Simulation summary

According to ωB97M-V/SMD//B3LYP-D4, the aqueous cleavage of the Si-Si bond of Si(OH)3-SiH3 (a cluster model of silicon) by HF2⁻ (2 further explicit waters, etchant at 1 mol/L, associative path) (remark: this method missed its lab check; the change with temperature is unreliable) has a ΔG‡ at 80 °C (maximum rise in G from the reactants or any prior minimum) of 58.2 kJ/mol and a log10 of the per-bond transition state theory rate in s⁻¹ at 80 °C in 1 M etchant of 4.3.

According to ωB97M-V/SMD//B3LYP-D4, the aqueous cleavage of the Si-O bond of SiH2(SiH3)-OH (a cluster model of silicon) by H3PO4 (3 further explicit waters, etchant at 1 mol/L, associative path) (remark: this method missed its lab check; the change with temperature is unreliable) has a ΔG‡ at 80 °C (maximum rise in G from the reactants or any prior minimum) of 62.6 kJ/mol, a log10 of the per-bond transition state theory rate in s⁻¹ at 80 °C in 1 M etchant of 3.6, a ΔG‡ at 160 °C (maximum rise in G from the reactants or any prior minimum) of 76.9 kJ/mol and a log10 of the per-bond transition state theory rate in s⁻¹ at 160 °C in 1 M etchant of 3.7.